Simulation summary

r2SCAN+rVV10 shifted to the HSE06 gap gives frolovite (CaB2O8H8) a refractive index for 589 nm light polarised at an angle of 51° to the a-axis of 1.57, a 589 nm refractive index for polarization 44° off the c-axis of 1.58 and an index of refraction along b at a wavelength of 589 nm of 1.59. Measurements on it find a refractive index of 1.572 (frolovite, at 589 nm).
r2SCAN+rVV10 shifted to the HSE06 gap gives MoW2Te4Se2 (P3m1) an ordinary refractive index at 589 nm of 4.81 and a refractive index n in the crystallographic c direction at λ = 589 nm of 3.60.
r2SCAN+rVV10 shifted to the HSE06 gap gives the rubidium lanthanum neptunium telluride Rb3La2NpTe6 (C2/m) an index of refraction at 589 nm for light polarized perpendicular to the ab-plane of 2.42, an index of refraction along b at a wavelength of 589 nm of 2.66 and a refractive index na at 589 nm of 2.78.
r2SCAN shifted to the HSE06 gap+SOC gives Rb2K3InPb8 intermetallic (R-3m) an ordinary refractive index at 589 nm of 2.29 and a refractive index n in the crystallographic c direction at λ = 589 nm of 3.66.
r2SCAN+rVV10 shifted to the HSE06 gap predicts that the cesium thallium silver chloride Cs2TlAg3Cl6 (P4/mmm) has an ordinary refractive index at 589 nm of 1.85 and a refractive index n in the crystallographic c direction at λ = 589 nm of 1.86.
r2SCAN+rVV10 shifted to the HSE06 gap gives AmSn3I8 (P3m1) an ordinary refractive index at 589 nm of 2.59 and a refractive index n in the crystallographic c direction at λ = 589 nm of 2.53.
r2SCAN+U shifted to the HSE06 gap gives Mn2AsPO7 (Cm) a 589 nm refractive index for polarization 33° off the c-axis of 1.75, an index of refraction along b at a wavelength of 589 nm of 1.78 and a refractive index for 589 nm light polarised at an angle of 45° to the a-axis of 1.78.
r2SCAN shifted to the HSE06 gap gives the lanthanum magnesium tin oxide La2MgSnO6 (R-3) an ordinary refractive index at 589 nm of 2.06 and a refractive index n in the crystallographic c direction at λ = 589 nm of 1.99.
r2SCAN+rVV10 shifted to the HSE06 gap predicts that the strontium gadolinium silver telluride SrGdAgTe3 (Cmcm) has a refractive index na at 589 nm of 3.33, an index of refraction along b at a wavelength of 589 nm of 3.37 and a refractive index n in the crystallographic c direction at λ = 589 nm of 3.41.
r2SCAN+rVV10 shifted to the HSE06 gap gives the lithium magnesium indium telluride LiMg2InTe4 (I-42m) an ordinary refractive index at 589 nm of 2.62 and a refractive index n in the crystallographic c direction at λ = 589 nm of 2.63.
r2SCAN shifted to the HSE06 gap predicts that IrAsTe (P2_1/c) has a 589 nm refractive index for polarization 46° off the c-axis of 4.91, an index of refraction along b at a wavelength of 589 nm of 5.26 and a refractive index for 589 nm light polarised at an angle of 32° to the a-axis of 5.55.
r2SCAN shifted to the HSE06 gap predicts that BiAsO4 (I4_1/amd) has an ordinary refractive index at 589 nm of 2.07 and a refractive index n in the crystallographic c direction at λ = 589 nm of 2.16. Experiment gives BiAsO4 (tetrarooseveltite, scheelite type, I41/a) a refractive index of 2.2 (at 589 nm, mean index). Experiment gives BiAsO4 (β, I41/a) a refractive index of 2.2 (at 589 nm, only one index listed).
r2SCAN+rVV10 shifted to the HSE06 gap gives the sodium thallium protactinium telluride Na2TlPaTe4 (P2/m) a 589 nm index of refraction with vibration direction approximately normal to (100) of 3.01, an index of refraction along b at a wavelength of 589 nm of 3.53 and a 589 nm refractive index for polarization 9° off the c-axis of 3.78.
r2SCAN+rVV10 shifted to the HSE06 gap gives C14H12BrF3O2 (P2_1) a 589 nm refractive index for polarization 34° off the c-axis of 1.62, an index of refraction along b at a wavelength of 589 nm of 1.74 and a refractive index for 589 nm light polarised at an angle of 14° to the a-axis of 1.75.
r2SCAN shifted to the HSE06 gap gives the cesium cadmium palladium fluoride CsCdPdF5 (Imma) a refractive index na at 589 nm of 1.59, an index of refraction along b at a wavelength of 589 nm of 1.63 and a refractive index n in the crystallographic c direction at λ = 589 nm of 1.63.
r2SCAN+rVV10 shifted to the HSE06 gap predicts that BaAg2SiTe2Se2 (Fmm2) has a refractive index na at 589 nm of 3.06, an index of refraction along b at a wavelength of 589 nm of 3.23 and a refractive index n in the crystallographic c direction at λ = 589 nm of 2.84.
r2SCAN+U shifted to the HSE06 gap predicts that CeBaO2Cl (P4mm) has an ordinary refractive index at 589 nm of 1.83 and a refractive index n in the crystallographic c direction at λ = 589 nm of 1.76.
r2SCAN+rVV10 shifted to the HSE06 gap predicts that RbNaAsH (P3m1) has an ordinary refractive index at 589 nm of 2.58 and a refractive index n in the crystallographic c direction at λ = 589 nm of 2.27.
r2SCAN shifted to the HSE06 gap gives ZnNaHP2O7 (P-1) a refractive index for 589 nm light polarised at an angle of 40° to the a-axis of 1.61, a 589 nm refractive index for polarization 9° off the c-axis of 1.61 and a refractive index n at 44° from [010] (λ = 589 nm) of 1.65.
r2SCAN+rVV10 shifted to the HSE06 gap predicts that Na5OI2Br (Immm) has a refractive index na at 589 nm of 1.79, an index of refraction along b at a wavelength of 589 nm of 1.80 and a refractive index n in the crystallographic c direction at λ = 589 nm of 1.80.
r2SCAN+rVV10 shifted to the HSE06 gap gives the lead indium iodide PbIn2I8 (C2/m) an index of refraction along b at a wavelength of 589 nm of 2.23, a 589 nm refractive index for polarization 22° off the c-axis of 2.32 and a refractive index for 589 nm light polarised at an angle of 19° to the a-axis of 2.36.
r2SCAN+U shifted to the HSE06 gap predicts that Fe3BO3F3 (P6_3/m) has an ordinary refractive index at 589 nm of 1.71 and a refractive index n in the crystallographic c direction at λ = 589 nm of 1.67.
r2SCAN+U+rVV10 shifted to the HSE06 gap predicts that FeCs4SbCl12 (P4/mmm) has an ordinary refractive index at 589 nm of 1.96 and a refractive index n in the crystallographic c direction at λ = 589 nm of 1.98.
r2SCAN+rVV10 shifted to the HSE06 gap gives CaH3SBr3 (Cm) an index of refraction along b at a wavelength of 589 nm of 1.85, a 589 nm refractive index for polarization 38° off the c-axis of 1.88 and a refractive index for 589 nm light polarised at an angle of 38° to the a-axis of 1.88.